Computed values

Crystal, Case, Method, Remark, "lg(k/s⁻¹) for the reaction starting from the adsorbed state, 250 °C"
amorphous SiO2 surface bearing 4.1 OH groups per nm², "reaction O-[C5H13O2Si]* + Hf(NMe2)4 → O-Hf(NMe2)3* + [C5H13O2Si]NMe2 (Hf(NMe2)4 = tetrakis(dimethylamido)hafnium) at a full inhibitor layer of trimethoxy(propyl)silane (bound by Si(nPr)(OMe)3 + H* → SiC5H13O2* + CH4O; 2.8 per nm²), in-plane cell area 1.45 nm², pressure of the gas 10 Pa", transition-state theory on optB88-vdW//r2SCAN+rVV10, not checked against measurements; one patch of a glass that a learned potential made; the slab has a lower form; with estimated vibrations, -18.3